{"compound": "Sr₆Ag₃AlSn₂", "space_group": "C2", "system": "+2% uniaxial strain along [001]", "method": "SevenNet-0 (machine-learned potential)", "remark": "without LO-TO splitting", "top zone-centre optical mode [cm⁻¹]": 213}
{"compound": "Rb₂PbZnF₆", "space_group": "Fm3̄m", "system": "at 2.5 GPa", "method": "BLYP", "atomic volume [Å^3/atom]": 18.0}
{"compound": "Mg₆HgSe₃Te₄", "space_group": "R3m", "method": "DFT (r2SCAN)", "calculated Eg (direct) [eV]": 1.253}
{"compound": "NiAl₃", "space_group": "Pmmm", "method": "DFT-PBEsol", "average DOS within approximately ±0.2 eV of the Fermi level [states/eV per atom]": 0.407, "polycrystalline shear modulus in the Voigt-Reuss-Hill approximation [GPa]": 40.59, "Young's modulus (Voigt–Reuss–Hill average) [GPa]": 109.2, "isotropic Poisson ratio (VRH)": 0.344, "longitudinal wave velocity of the polycrystalline aggregate [km s⁻¹]": 6.396, "transverse wave speed cT in a polycrystalline solid [km s⁻¹]": 3.115, "experiment": "NiAl3 (Pnma): Young's modulus 143 GPa"}
{"compound": "Pt2CuGa", "space_group": "Cmmm", "method": "optB86b-vdW", "ΔHf [eV per atom]": -0.44}
{"compound": "Cu₂Ga₃", "space_group": "P3̄m1", "system": "+1.5% uniaxial strain along [0001]", "method": "PET-OMAD-S (machine-learned potential)", "min. optical phonon freq. at Γ (imag. as negative) [cm⁻¹]": 78.13}
{"compound": "VRh", "space_group": "Cmmm", "system": "+4.5% biaxial strain in the (100) plane", "method": "vdW-DF", "min. optical phonon freq. at Γ (imag. as negative) [cm⁻¹]": 106.3}
{"compound": "Ta2ZrTiN4", "space_group": "P3m1", "method": "hybrid DFT (HSE06)", "calculated band gap [eV]": 0.00}
{"compound": "Ta₆NiPt₃", "space_group": "Amm2", "system": "-1.5% biaxial strain in the (100) plane", "method": "HSE12s", "calculated band gap [eV]": 0.00}
{"compound": "Pb₃CdSeTe₃", "space_group": "Amm2", "method": "DFT (r2SCAN)", "atomic volume [Å^3/atom]": 33.5}
{"compound": "InBiO4", "space_group": "Cmcm", "method": "hybrid DFT (HSE06)", "volumetric mass density [g cm⁻³]": 6.973, "⟨dNN⟩ [Å]": 2.002, "a-axis lattice constant [Å]": 5.888, "b-axis lattice constant [Å]": 9.255, "unit-cell edge length c [Å]": 6.779, "average distance from the Bi site to its 4 nearest neighbors [Å]": 1.990}
{"compound": "BaTiAs₂", "space_group": "P6₃/mmc", "method": "hybrid DFT (HSE06)", "elastic tensor component C33 [GPa]": 132.3, "elastic tensor component C44 [GPa]": 53.08, "isotropic Poisson ratio (VRH)": 0.260, "longitudinal wave velocity of the polycrystalline aggregate [km s⁻¹]": 4.564, "transverse wave speed cT in a polycrystalline solid [km s⁻¹]": 2.598, "elastic Debye temperature θD [K]": 296.5}
{"compound": "PdNiSi₄", "space_group": "R3̄m", "method": "DFT (r2SCAN)", "room-temperature resistivity [μΩ·cm]": 20.5}
{"compound": "HfNb₄Mo", "space_group": "Amm2", "method": "r²SCAN+D3(BJ)-ATM", "atomic volume [Å^3/atom]": 18.0}
{"compound": "Y₄NS₃", "space_group": "Cmmm", "method": "DFT (r2SCAN)", "ΔHf [eV per atom]": -2.18}
{"compound": "Ga₅As₃Se₃", "space_group": "Pmm2", "method": "PET-OMAD-S (machine-learned potential)", "atomic volume [Å^3/atom]": 23.7}
{"compound": "ordered Rb₀.₅Cs₀.₅YSe₂", "space_group": "P6̄m2", "method": "PET-OMAD-S (machine-learned potential)", "elastic tensor component C44 [GPa]": 23.19, "isotropic Poisson ratio (VRH)": 0.253, "longitudinal wave velocity of the polycrystalline aggregate [km s⁻¹]": 3.699, "transverse wave speed cT in a polycrystalline solid [km s⁻¹]": 2.127, "elastic Debye temperature θD [K]": 225.5}
{"compound": "MgSnPAs", "space_group": "I212121", "system": "on the lattice of CdSnPAs", "method": "rMS-RPBEl", "calculated band gap [eV]": 1.17}
{"compound": "ordered In₀.₂Ga₀.₈P", "space_group": "I4̄m2", "method": "DFT-PBEsol", "calculated band gap [eV]": 1.31}
{"compound": "Cs₂AgCl₇", "space_group": "I4/mmm", "system": "+0.8% uniaxial strain along [001]", "method": "SCAN", "calculated band gap [eV]": 1.13}
{"compound": "MnHgCl₂", "space_group": "C2/m", "system": "+2.4% biaxial strain in the (010) plane, other dimensions held", "method": "DFT-PBEsol", "⟨dNN⟩ [Å]": 2.761, "shortest Mn nearest-neighbour distance [Å]": 2.491, "longest Mn bond length in the first coordination shell [Å]": 2.522}
{"compound": "LiLaTe₂", "space_group": "P3̄m1", "method": "HSE12", "calculated band gap [eV]": 1.96}
{"compound": "B₂PSb", "space_group": "R3m", "system": "+1.5% biaxial strain in the (11-20) plane", "method": "DFT (r2SCAN)", "atomic volume [Å^3/atom]": 15.2}
{"compound": "Na2PdH6", "space_group": "Fm-3m", "system": "+3% uniaxial strain along [001]", "method": "DFT (r2SCAN)", "strain energy [meV per atom]": 1.128, "uniaxial normal stress (compression negative) [GPa]": 1.135}